Computed values

NbPd<sub>2</sub>Al in P4/mmm by PBEsol => mean ρ<sub>0</sub> × λ over crystal directions 8.991 10⁻¹⁶ Ω m², basal-plane ρλ 7.621 10⁻¹⁶ Ω m², product of resistivity and electron mean free path along the c direction 14.04 10⁻¹⁶ Ω m², Voigt-Reuss-Hill Poisson ratio ν<sub>VRH</sub> 0.318, polycrystalline longitudinal sound velocity 5.702 km/s, polycrystalline shear wave velocity 2.945 km/s
MgYSn<sub>2</sub> in I4/mmm by PBEsol => mean ρ<sub>0</sub> × λ over crystal directions 13.77 10⁻¹⁶ Ω m², basal-plane ρλ 14.14 10⁻¹⁶ Ω m², product of resistivity and electron mean free path along the c direction 13.09 10⁻¹⁶ Ω m², Voigt-Reuss-Hill Poisson ratio ν<sub>VRH</sub> 0.260, polycrystalline longitudinal sound velocity 4.189 km/s, polycrystalline shear wave velocity 2.385 km/s
Au<sub>2</sub>AgAl in R-3m by PBEsol => mean ρ<sub>0</sub> × λ over crystal directions 13.52 10⁻¹⁶ Ω m², basal-plane ρλ 13.10 10⁻¹⁶ Ω m², product of resistivity and electron mean free path along the c direction 14.42 10⁻¹⁶ Ω m², Voigt-Reuss-Hill Poisson ratio ν<sub>VRH</sub> 0.410, polycrystalline longitudinal sound velocity 3.473 km/s, polycrystalline shear wave velocity 1.357 km/s
IrCu in I41/amd by PBEsol => mean ρ<sub>0</sub> × λ over crystal directions 8.604 10⁻¹⁶ Ω m², basal-plane ρλ 8.159 10⁻¹⁶ Ω m², product of resistivity and electron mean free path along the c direction 9.654 10⁻¹⁶ Ω m², Voigt-Reuss-Hill Poisson ratio ν<sub>VRH</sub> 0.344, polycrystalline longitudinal sound velocity 4.891 km/s, polycrystalline shear wave velocity 2.386 km/s